[SCAN] rock-salt TiN in Fm-3m, at 10 GPa: electronic density of states near the Fermi level (within about 0.2 eV) = 0.387 states/eV per atom, Fermi-surface average of v_F = 7.627 10⁵ m/s
[PET-MAD-S 1.6+D3(BJ) (machine-learned potential)] PtS2, 2D slab (remark: without LO-TO splitting): highest-frequency Γ mode without LO–TO splitting = 321 cm^-1
[MACE-MPA-0 (machine-learned potential)] Ba2CeTiO6 in P4/mmm, #123: E_form = -3.21 eV per atom
[SevenNet-l3i5 (machine-learned potential)] Ca2AlTaO6 in I4/m, #87, ε_[100] = -3%, uniaxial: mean atomic volume = 11.3 Å³/atom
[RPBE] InGaPSb in P3m1, #156: mean atomic volume = 29.3 Å³/atom
[PBE] TiSnSSe3, 2D slab: electron work function = 5.80 eV
[revPBE] NiS in Fm-3m, +0.5% biaxial strain in the (001) plane: D(E_F) = 0.740 states/eV per atom, Fermi-surface average of v_F = 6.299 10⁵ m/s, E_strain = 0.573 meV/atom, mean in-plane stress σ_∥ (positive = tensile) = 1.073 GPa
[PET-OMAD-S (machine-learned potential)] TiNiGeSi in Pmn2_1, #31, shear strain of +4.5% between the [001] and [100] directions: E_strain = 3.345 meV/atom, stress in shear = 1.888 GPa